hcp Co [P63/mmc] by RPBE -> change in relaxed volume from rev-vdW-DF2's 4.9 %
F interstitial defect in amorphous In2O3, Fermi level at the conduction band edge, relative to ½F2 by HSE06 (relaxed in HSE06) (remark: a learned potential made the glass; not checked against measurements) -> standard deviation over sites of the formation energy (charge -1) 0.30 eV
gas-phase reaction MoO2 → MoO + O by r2SCAN+rVV10//PBE0-D3(BJ) (remark: not checked against measurements) -> reaction enthalpy at 298 K 646.6 kJ/mol
the gas-phase ligand exchange Si(CH3)3(N(CH3)2) + AlH3 → SiH(CH3)3 + AlH2(N(CH3)2) by ωB97X-D3(BJ) -> Si-N distance (reacting bond in the first reactant) 1.74 Å, Si-N Mayer bond order (reacting bond in the first reactant) 1.07, Hirshfeld charge on the Si in the first reactant 0.41 e, Al-H distance (reacting bond in the second reactant) 1.59 Å, Al-H Mayer bond order (reacting bond in the second reactant) 0.95, Hirshfeld charge on the Al in the second reactant 0.49 e
reaction cod* + O* → cyclo[CCH2CH2CHCHCH2CH2CH]* + OH* on Rh(211), cod: 1,5-cyclooctadiene by rev-vdW-DF2 -> C-H distance in the transition state (breaking bond) 1.44 Å, H-O distance in the transition state (forming bond) 1.25 Å, magnitude of the transition state's imaginary frequency (rigid slab) 1649 cm-1, net Bader charge on the adsorbate in the transition state -0.76 e, zero-point correction to the forward barrier -0.21 eV
Ga + Pt system (two neutral atoms in free space), head-on approach along the lowest potential curve found, at the stated c.m. energy by scalar-relativistic Hartree-Fock (remark: not checked against measurements; lacks spin-orbit coupling, which matters here) -> distance of closest approach (at 1 eV) 1.872 Å, distance of closest approach (at 3 eV) 1.784 Å, distance of closest approach (at 10 eV) 1.603 Å, distance of closest approach (at 30 eV) 1.395 Å, distance of closest approach (at 100 eV) 1.140 Å
gas-phase dissociation SiBr(OMe) → Si(OMe) + Br by r2SCAN-D4//ωB97X-D3(BJ) (remark: not checked against measurements) -> bond dissociation energy at 0 K 3.97 eV
alpha-quartz SiO2 [P3221], Ge on Si's site next to N on O's site, charge 0, spin 1/2, about C1 symmetry, nucleus: O with 2 Si at 1.61 Å, 3.13 Å from the atom with the most spin by DD-PBE0 on HSE06 geometries -> isotropic ¹⁷O hyperfine coupling a -1.08 MHz, axial ¹⁷O hyperfine coupling b (A∥ = a + 2b) -0.63 MHz, quadrupole coupling eQVzz/h of ¹⁷O -5.60 MHz, net spin on the atom (in its Voronoi cell) 0.002 electrons
gas-phase reaction SiI3N(C(CH3)(NCH(CH3)2))(CH(CH3)2) → CH3CH(CH3)NC(CH3)NC(CH3)CH3 + SiHI3 by PBE0-D3(BJ) (remark: the same calculation in ωB97M-V missed its lab check on main-group barriers) -> activation enthalpy at 298 K (one step) 196.3 kJ/mol, activation entropy at 298 K and 1 bar (one step) -7 J/(mol K)
H-terminated Si(001)-(2×1) under −1.5% in-plane strain, neutral Ge atom on Si's site, 2.29 nm² supercell by r2SCAN+rVV10 (remark: this method missed its lab check) -> segregation energy from the ninth atomic layer to the sixth atomic layer (negative if favourable) 0.00 eV
the transition state of the gas-phase oxidative addition IrCl3 + NH3 → IrH(NH2)Cl3, singlet path by ωB97X-D3(BJ) (remark: spin-contaminated) -> N-H distance (breaking bond) 1.53 Å, N-H Mayer bond order (breaking bond) 0.30, Ir-N distance (forming bond) 1.96 Å, Ir-N Mayer bond order (forming bond) 0.88, Ir-H distance (forming bond) 1.61 Å, Ir-H Mayer bond order (forming bond) 0.68
TiN(111) slab with F adatoms filling all the positions that would continue the N sublattice, reaction Ru(tmm)(CO)3 → Ru(tmm)(CO)2* + CO (Ru(tmm)(CO)3 = tricarbonyl(trimethylenemethane)ruthenium), surface cell area 0.93 nm² by optB88-vdW//r2SCAN+rVV10 (remark: r2SCAN+rVV10 missed its lab check on barriers; a higher saddle may lie on the way) -> activation barrier (from the adsorbed state) 1.77 eV, transition-state energy (relative to the separated reactants) 1.26 eV
Si, C in an interstitial position paired with Ge on a lattice site (C_i–Ge_Si), charge -1, spin 1/2, about Cs symmetry, nucleus: Si with 4 Si at 2.37 to 2.44 Å, 3.37 Å from the atom with the most spin by r2SCAN on HSE06 geometries -> net spin on the atom (in its Voronoi cell) 0.035 electrons
baddeleyite-type HfO2, Hf-site Si paired with O-site N (Si_Hf–N_O), charge +2, spin 1/2, on the O site with 3 Hf at a mean 2.08 Å, about C1 symmetry, nucleus: Hf with 6 O at 2.04 to 2.24 Å and 1 N at 2.22 Å, 2.22 Å from the atom with the most spin by HSE -> net spin on the atom (in its Voronoi cell) -0.008 electrons, net p spin on the atom (in its PAW sphere) -0.001 electrons, net d spin on the atom (in its PAW sphere) -0.009 electrons
a-InGaZnO4 model prepared by cooling at 270 K/ps, O atom (neighbours Zn at 1.96 Å (which has 4 O), Zn at 1.98 Å (5 O), In at 2.08 Å (4 O), Zn at 2.13 Å (4 O); 3.28 Å from the defect) at an O vacancy (charge +1; the missing O was bonded to 2 In and 1 Ga; nearest metals In at 1.1 Å, In at 2.4 Å, Ga at 2.9 Å, Ga at 3.3 Å and Zn at 3.7 Å) by LAK on r2SCAN geometries (remark: not checked against measurements; a learned potential made the glass; the structure isn't a minimum in HSE06; this form is never the stable one in HSE06) -> isotropic ¹⁷O hyperfine coupling -54.0 MHz, principal ¹⁷O hyperfine value (smallest in size) -40.9 MHz, principal ¹⁷O hyperfine value (middle in size) -41.7 MHz, principal ¹⁷O hyperfine value (largest in size) -79.5 MHz
freestanding (10-10)-oriented α-Al2O3 (corundum structure, R-3c) film 12 cation layers thick, indexing cell 4.8 Å × 4.8 Å × 13.0 Å, HF uptake of 3 per 62 Å² per side by r2SCAN on r2SCAN+rVV10 geometries (remark: not checked against measurements; sensitive to the arrangement of H) -> magnitude of the difference between its faces' vacuum levels 0.00 eV
InP, missing In atom (v_In), charge -2, spin 1/2, about C3v symmetry, nucleus: In with 4 P at 2.56 Å, 6.36 Å from the atom with the most spin, mean of 3 alike by DD-PBE0 on HSE06 geometries -> net spin on the atom (in its Voronoi cell) 0.005 electrons
an O vacancy in amorphous Ga-Zn oxide (Ga:Zn = 1:1), mean over sites, Fermi level at the conduction band minimum, against ½O2 by HSE06 (relaxed in HSE06) (remark: a learned potential made the glass; not checked against measurements) -> formation energy (charge +2) 4.64 eV, formation energy (charge 0) 3.77 eV
Si(NH2)3-NHSiF3 + HF reaction in water (Si–N bond breaking, silicon nitride cluster model), plus 3 explicit H2O, etchant conc. 1 M, proceeding associatively on a path other than the lowest found by ωB97M-V/C-PCM//B3LYP-D4 (remark: this method missed its lab check; ωB97M-V's Si-N barriers are far below those from measured etch rates) -> Gibbs energy barrier at 25 °C (largest rise from the reactants or any minimum reached first) 87.9 kJ/mol
monoclinic ZrO2(-111), hydroxylated (4.5 bridging OH per nm²), reaction [C5H13O2Si]* + HfCl4 → Cl* + [C5H13O2Si]HfCl3* at a full inhibitor layer of trimethoxy(propyl)silane (bound by Si(nPr)(OMe)3 + H* → SiC5H13O2* + CH4O; 2.3 per nm²), less one molecule per cell,, surface cell area 1.33 nm² by ωB97M-V//r2SCAN+rVV10 (remark: not checked against measurements; other bonds change too) -> reaction energy (from the separated reactants to the adsorbed products) -1.54 eV
CuCl(110), ligand transfer Cl* + Hacac → acac* + HCl, which hands acac to a top Cu atom (originally bonded to 3 Cl), 1.60 nm² cell by rev-vdW-DF2//r2SCAN+rVV10 (remark: not checked against measurements; the product has a lower form; the whole slab distorted, so it may not be the real surface) -> reaction energy (from the separated reactants to the separated products) 1.10 eV, desorption energy of the gaseous product 0.36 eV
single Ga adatom on clean GaN(10-10) by GGA-PBEsol (remark: the same calculation in r2SCAN+rVV10 missed its lab check on barriers) -> hopping diffusion barrier in the easiest direction 0.301 eV, hopping diffusion barrier in the second easiest direction 0.989 eV
Ge(110)–GeO2 interface, model's 2 Ge atoms bonded to three Ge and one H in the Ge in a stack by PBEsol on HSE06 geometries (remark: atoms' shifts narrowly missed their lab check; one small model of the interface) -> mean initial-state Ge 2p binding-energy shift (relative to the mean line inside the Ge) -0.30 eV, lowest initial-state Ge 2p binding-energy shift (relative to the mean line inside the Ge) -0.31 eV, highest initial-state Ge 2p binding-energy shift (relative to the mean line inside the Ge) -0.29 eV
metathesis reaction SiH(CH3)3 + SiH2Cl2 → SiCl(CH3)3 + SiH3Cl in the gas phase by transition-state theory with Eckart tunneling on ωB97M-V//ωB97X-D3(BJ) (remark: not checked against measurements) -> log10 of the reaction probability per collision (100 °C, high-pressure limit) -25.3, log10 of the reaction probability per collision (200 °C, high-pressure limit) -21.0, log10 of the reaction probability per collision (300 °C, high-pressure limit) -18.2, log10 of the reaction probability per collision (400 °C, high-pressure limit) -16.2
Mg + Ar system (two neutral atoms in free space), head-on approach along the lowest potential curve found, at the stated c.m. energy by scalar-relativistic MP2 (remark: not checked against measurements) -> distance of closest approach (at 1000 eV) 0.4094 Å, distance of closest approach (at 3000 eV) 0.2468 Å
a-SiCN:H (39 at.% H, Si36N22C28H54), reaction Si-H + H2 → Si-H + H2 of one molecule with one Si-H bond, reaction at the bond whose TS lies lowest of those examined by rev-vdW-DF2 on r2SCAN+rVV10 geometries (remark: barely checked against measurements; the glass is a bond-switching model; probably about 0.2 eV too low, to judge by coupled cluster on molecules) -> activation barrier (from the molecule's lowest state beside the bond) 1.48 eV
clean CoSi2(111) surface with Si–Co–Si trilayer termination, surface Si atom (bonded to 3 Co and Si, and to N of the adsorbate; 1.4 Å below the adsorbate-free surface's top heavy atom) beside adsorbed atomic N, 0.91 nm⁻² coverage by r2SCAN+rVV10 (remark: a bond of the surface opens) -> shortest bond length Si-Co 2.27 Å, longest bond length Si-Co 2.28 Å, bond length Si-Si 2.53 Å, bond length Si-N (to the adsorbate) 1.89 Å
interstitial H near the interface of monoclinic HfO2(001) on amorphous SiO2, 5.6 Å into the monoclinic HfO2 from interface 2, bonded to 1 O at charge +1, bonded to 3 Hf at charge -1 by TASK (remark: one site in one model; shallow levels aren't counted; its depth differs with its charge) -> stable charge with the Fermi level at the VBM of monoclinic HfO2 1 e, stable charge with the Fermi level at the CBM of monoclinic HfO2 -1 e
breaking of the Si-N bond in a cluster model of SiCN, Si(NH2)3-N(CH3)2, on reaction with H3PO4 in the aqueous phase, microsolvated by 3 extra waters, 1 mol/L etchant, associative route by ωB97M-V/SMD//B3LYP-D4 (remark: this method missed its lab check) -> Gibbs energy of the reactant complex relative to the separated reactants (25 °C) -37.5 kJ/mol, Gibbs energy of the first transition state relative to the separated reactants (Si-O forms and H transfer, 25 °C) -4.8 kJ/mol, Gibbs energy of the intermediate relative to the separated reactants (adduct, 25 °C) -94.4 kJ/mol, Gibbs energy of the second transition state relative to the separated reactants (Si-N breaks, 25 °C) -46.0 kJ/mol, Gibbs energy of the product complex relative to the separated reactants (25 °C) -104.7 kJ/mol
gas-phase reaction Ru(C2H5)Cp(CO)2 + SiH(NH2)3 → RuH(C2H5)(CO)2 + Si(NH2)3(cyclo[CHCHCHCHCH]), second reactant: a molecular model of a hydride on nitride; surface modeled: silicon nitride by transition-state theory with Eckart tunneling on PBE0-D3(BJ)//ωB97X-D3(BJ) (remark: not checked against measurements; another of the model's groups binds in the highest saddle, which may lie too low) -> log10 of the rate constant in cm³ molecule⁻¹ s⁻¹ (100 °C, high-pressure limit) -36.6, log10 of the rate constant in cm³ molecule⁻¹ s⁻¹ (200 °C, high-pressure limit) -32.4, log10 of the rate constant in cm³ molecule⁻¹ s⁻¹ (300 °C, high-pressure limit) -29.7, log10 of the rate constant in cm³ molecule⁻¹ s⁻¹ (400 °C, high-pressure limit) -27.8
gas-phase dissociative electron attachment e⁻ + MoO2Et → MoO2 + C2H5⁻ by PBE0-D3(BJ)//ωB97X-D3(BJ) (remark: not checked against measurements) -> thermochemical threshold energy at 0 K 3.46 eV
freestanding (010)-oriented monoclinic Hf0.5Zr0.5O2 (P21/c) thin film with a thickness of 6 cation layers, Hf and Zr on alternating planes, each surface covered with 1 H2O per 27 Å² cell by r2SCAN+rVV10 (remark: not checked against measurements; sensitive to the arrangement of H) -> mean bond length of O bound to 2 cations (at the face with the higher vacuum level) 2.01 Å, mean Bader charge of O bound to 2 cations (at the face with the higher vacuum level) -1.26 e, mean bond length of O bound to 3 cations (at the face with the higher vacuum level) 2.15 Å, mean Bader charge of O bound to 3 cations (at the face with the higher vacuum level) -1.33 e, mean bond length of OH bound to 2 cations (at the face with the higher vacuum level) 2.15 Å, mean Bader charge of OH bound to 2 cations (at the face with the higher vacuum level) -0.68 e